compound	space group	system	theory	remark	formation enthalpy [eV]
InGa<sub>4</sub>NAs<sub>4</sub>	Cm	neutral In-on-Ga antisite defect (InGa) (site 1 of 4), pure-element reservoirs, 30-atom supercell	HSE06	doubtful: it includes the strain energy of another functional's geometry	0.57
Y<sub>3</sub>Cu<sub>2</sub>In<sub>3</sub>	P31m	neutral In vacancy (VIn), pure-element reservoirs, 24-atom supercell	r2SCAN+SOC	-	2.00
InGa7P8	Amm2	neutral P vacancy (site 3 of 4), 32-atom cell, from the pure elements	PBEsol	-	3.29
NiAuAgIn<sub>2</sub>	P3m1	neutral Ag-on-In antisite defect (AgIn) (next to 3 Ag, 3 Au, 3 In and 2 Ni), pure-element reservoirs, 30-atom supercell	r²SCAN	doubtful	0.57
CsMg<sub>2</sub>Zn<sub>2</sub>As<sub>3</sub>	P-4m2	neutral As vacancy (VAs) (4-fold site), pure-element reservoirs, 32-atom supercell	LDA	doubtful: it includes the strain energy of another functional's geometry	2.28
KNaTiF<sub>6</sub>	P312	neutral Ti self-interstitial (Ti<sub>i</sub>), pure-element reservoirs, 27-atom supercell	SevenNet-l3i5 (machine-learned potential)	-	0.56
PbSnSSe	P2/m	neutral Pb vacancy (VPb) (next to 4 S and 2 Se), pure-element reservoirs, 32-atom supercell	LDA	doubtful	1.46
FrRbMnF<sub>6</sub>	F-43m	neutral Rb-on-Fr antisite defect (RbFr), pure-element reservoirs, 36-atom supercell	PBEsol	-	-0.15
SnSi<sub>2</sub>	P2/m	neutral Sn self-interstitial (Sn<sub>i</sub>), supercell of 24 atoms, under silicon-rich conditions	LDA	doubtful: it includes the strain energy of another functional's geometry	1.54
Hf<sub>4</sub>AuS<sub>8</sub>	I-4m2	neutral Au-on-Hf antisite defect (AuHf), pure-element reservoirs, 26-atom supercell	PET-OMat-S (machine-learned potential)	-	4.57
CoS<sub>2</sub>O<sub>6</sub>F<sub>2</sub>	P-3	neutral S self-interstitial (S<sub>i</sub>), pure-element reservoirs, 33-atom supercell	r²SCAN	doubtful: it includes the strain energy of another functional's geometry	2.28
NiCu	R-3m	neutral H at an interstitial site (H<sub>i</sub>), supercell of 36 atoms, under nickel-rich conditions	r²SCAN	-	0.06
Ga<sub>6</sub>Al<sub>2</sub>N<sub>7</sub>P	P3m1	neutral P-on-N antisite defect (PN) (site 5 of 7), pure-element reservoirs, 48-atom supercell	PET-OMat-S (machine-learned potential)	-	2.25
Au<sub>2</sub>Cu<sub>3</sub>InSn<sub>6</sub>	R-3	neutral Au-on-Cu antisite defect (AuCu) (next to 1 Au, 1 In and 6 Sn), pure-element reservoirs, 24-atom supercell	PET-OMat-S (machine-learned potential)	-	-0.29
CoCrFeO<sub>4</sub>	Imma	neutral Cr vacancy (VCr), pure-element reservoirs, 28-atom supercell	r²SCAN	not the ground state	5.70
HfTa<sub>2</sub>SnSe<sub>8</sub>	P2/m	neutral Ta vacancy (VTa), pure-element reservoirs, 36-atom supercell	rVV10	-	3.76